Computed values

* Ir7Pb [Fm-3m]: r2SCAN+rVV10 (remark: doubtful) density of states within about 0.2 eV of the Fermi level 0.728 states/eV per atom
* RhAgCu2 [Pmm2]: r2SCAN meta-GGA density of states within about 0.2 eV of the Fermi level 0.671 states/eV per atom
* Zr7Mo [P4/mmm]: DFT (PBEsol) density of states within about 0.2 eV of the Fermi level 1.530 states/eV per atom
* ordered LaAs0.8Sb0.2 [I4/mmm]: WC density of states within about 0.2 eV of the Fermi level 0.095 states/eV per atom
* Sr2WAgO6 [C2/m], uniaxially strained by +3.6% along [001], zero transverse strain: TM density of states within about 0.2 eV of the Fermi level 0.336 states/eV per atom
* Nb2RuCo3 [R-3m]: DFT-LDA density of states within about 0.2 eV of the Fermi level 1.507 states/eV per atom
* InPbS3 [C2/m]: r2SCAN+D3(BJ) density of states within about 0.2 eV of the Fermi level 0.079 states/eV per atom
* BaRhO3 [P63/mmc]: r2SCAN meta-GGA density of states within about 0.2 eV of the Fermi level 0.558 states/eV per atom
* Bi2Se2Te [I4/mmm]: DFT (PBEsol) density of states within about 0.2 eV of the Fermi level 0.322 states/eV per atom
* HfPd7 [Fm-3m]: DFT (PBEsol) density of states within about 0.2 eV of the Fermi level 0.902 states/eV per atom
* Zr2Au4Ga3 [C2/m]: HSE06 hybrid DFT density of states within about 0.2 eV of the Fermi level 0.289 states/eV per atom
* Y3Ru2Au [P4/mmm]: SG4 density of states within about 0.2 eV of the Fermi level 0.518 states/eV per atom, shear modulus (Hill average) 45.03 GPa, Young's modulus (Hill average) 119.2 GPa, elastic constant C11 195.8 GPa, elastic constant C12 54.29 GPa, elastic constant C13 89.52 GPa